Q: What does r2SCAN+rVV10//rev-vdW-DF2 give for the splitting of surface-bound HCOOH into surface-bound COOH and H on the rhodium (211) surface already carrying 1.7 cyclopentadienyl ligands per square nanometer (supercell area of 1.78 nm²) (remark: the same calculation in rev-vdW-DF2 missed its lab check on clean surfaces' barriers; the barrier may be too high, as the path starts above the reactants' lowest state; the layer rearranges into a higher form than its reference, and a lower one may exist; the search may have missed a lower arrangement of the layer; any barrier to entering the layer is left out; the saddle is mainly another motion than the bond's breaking; the slab's lower magnetic state isn't used)?
A: The transition-state energy relative to the gas-phase reactant is -0.84 eV.

Q: What does r2SCAN meta-GGA give for an O atom (bonded to 3 Ga; 2.69 Å from the defect) at an O vacancy with one H 3.4 Å away (charge -1; as H on metal; the missing O was bonded to 2 Ga and 2 Zn; the metals nearest to the vacant site are Zn at 1.3 Å, Zn at 1.6 Å, Ga at 2.3 Å, In at 2.8 Å and Ga at 3.2 Å) in amorphous InGaZnO4 (cooled at 3 K/ps) (remark: not checked against measurements; a learned potential made the glass; it may ionize in a larger cell; metals trap two of the electrons, and in HSE06 such forms are almost never as stable as charge +1; without the cell's charged background, about 0.2 eV higher per unit of positive charge; with the core hole its sign may differ)?
A: The O 1s XPS binding energy shift (initial-state approximation) referenced to the mean of all O sites in the defect-free film is 0.62 eV and the initial-state O 1s core-level shift (CLS) from the same atom's binding energy in the pristine structure is -0.09 eV.

Task: estimate the HSE06 hybrid DFT result for a Re dopant on a Zr site (Re_Zr) in HZO (space group P-1) (ordered compound, μi set to the pure elements) (remark: a hybrid suits this metal reservoir poorly; not checked against measurements).
Answer: formation energy for EF in the middle of the band gap 7.40 eV, q minimizing the formation energy E_f(q) at EF = Eg/2 above the VBM 1 e, formation energy at the VBM for charge state +3 1.44 eV, formation energy at the VBM for charge state +2 2.76 eV, formation energy at the VBM for charge state +1 4.68 eV and formation energy at the VBM for charge state 0 7.65 eV

Q: What does RPBE on r2SCAN geometries give for Os impurity in dimolybdenum carbide (space group Pbcn) (chemical potentials bounded by the elemental phases or spontaneous vacancy formation, competing compounds not considered) (remark: not checked against measurements)?
A: The activation energy for interstitial diffusion at equilibrium under Mo-rich conditions, referenced to the most stable site is 5.49 eV and the activation energy for interstitial diffusion at equilibrium under C-rich conditions, referenced to the most stable site is 5.76 eV.